Simulation summary

Formula  System  Functional  Remark  Result
PtS₂ monolayer on a polar single-layer CuInP₂S₆ substrate  √3×√3 on 1×1 cells, rotated by 30°, the polar layer strained to fit, as the polar layer's dipole switches from away from PtS2 to toward it  rev-vdW-DF2  not checked against measurements  energy difference per unit area (final minus initial) -2.32 meV/Å^2; change in the vacuum-to-vacuum electrostatic potential difference, Δ(φ_above − φ_below) 1.106 V; change in conduction band alignment (CBM of PtS₂ referenced to the polar layer's CBM) -0.891 eV; shift in mean atomic-site electrostatic potential of PtS₂ with respect to that of the polar layer 0.718 V
BN monolayer on a polar single-layer CuBiP₂Se₆ substrate  √7×√7 on 1×1 cells, rotated by 19°, the polar layer strained to fit, as the polar layer's dipole switches from away from BN to toward it  HSE06-D3(BJ) on r²SCAN+rVV10 geometries  not checked against measurements; probably too large, from the D3 term  energy difference per unit area (final minus initial) -1.60 meV/Å^2
monolayer SnS2 on a polar monolayer of α-In2Se3-type Ga2Se3  1×1 on 1×1 cells, the polar layer strained to fit, as the polar layer's dipole switches from away from SnS2 to toward it  r²SCAN+rVV10  not checked against measurements; rough, as the gap is nearly or fully closed  energy difference per unit area (final minus initial) 0.12 meV/Å^2; change in conduction band alignment (CBM of SnS₂ referenced to the polar layer's CBM) -0.960 eV; shift in mean atomic-site electrostatic potential of SnS₂ with respect to that of the polar layer 0.953 V
single SnSe₂ sheet on a polar monolayer Ga₂Se₃ substrate of the α-In₂Se₃ structure type  (1×1) on (1×1), polar sheet strained to be commensurate, on flipping its out-of-plane polarisation from away to towards SnSe₂  optB86b-vdW  not checked against measurements; rough, as the gap is nearly or fully closed  energy difference per unit area (final minus initial) 1.06 meV/Å^2; ΔVBO (SnSe₂ VBM − polar-layer VBM) -0.880 eV; change in conduction band alignment (CBM of SnSe₂ referenced to the polar layer's CBM) -1.130 eV; shift in mean atomic-site electrostatic potential of SnSe₂ with respect to that of the polar layer 0.819 V
Bi₂Se₃/α-In₂Se₃ heterostructure (monolayer on polar monolayer)  (1×1) on (1×1), polar sheet strained to be commensurate, on flipping its out-of-plane polarisation from away to towards Bi₂Se₃  rev-vdW-DF2  not checked against measurements  energy difference per unit area (final minus initial) 1.67 meV/Å^2; shift in mean atomic-site electrostatic potential of Bi₂Se₃ with respect to that of the polar layer 0.979 V